Simulation summary

Task: estimate the DFT-PBEsol result for Ag2Bi2ZrO4Se2 [I4/mmm, #139] (+1.5% equibiaxial strain in (001)) (remark: doubtful).
Answer: extinction coefficient at 589 nm 0.890

Task: estimate the DFT (r2SCAN) result for Na2AlCoO4 [P2/m, #10].
Answer: theoretical density 4.367 g/cc, mean nearest-neighbour (NN) spacing 2.018 angstrom, a-axis length 4.962 angstrom, b lattice parameter 2.872 angstrom, c-axis length 5.484 angstrom and ∠(a, c) of the conventional cell 107.6 °

Q: What does DFT-PBEsol give for NiZr4N5 [I4/m, #87]?
A: The enthalpy of formation is -1.5 eV per atom.

Q: What does DFT (r2SCAN) give for NbWCu2Al4 [C2, #5]?
A: The a-axis length is 5.198 angstrom, the b lattice parameter is 15.61 angstrom, the c-axis length is 8.620 angstrom, the theoretical density is 7.291 g/cc, the mean nearest-neighbour (NN) spacing is 2.574 angstrom and the ∠(a, c) of the conventional cell is 90.00 °.

Q: What does hybrid DFT (HSE06) give for IrPtNi2Al4 [I4mm, #107] (uniaxial strain ε = +1.5% along [110])?
A: The calculated band-gap energy is 0.0 eV.

Task: estimate the DFT-PBEsol result for PbNb6O16 [Amm2, #38].
Answer: V/N 13 Å³/atom

Q: What does BLYP give for MgCu2WN4 [I-42m, #121]?
A: The DOS within ~0.2 eV of E_F is 0.671 states/eV per atom.

Q: What does EAM (force field) give for Ta5W4Mo [P4/mmm] (-3% uniaxial strain along [110])?
A: The V/N is 17 Å³/atom.